Computed values

Si$_3$C in Imm2, no. 44; r2SCAN; C–neighbour distance averaged over the 4 closest atoms 1.948 Å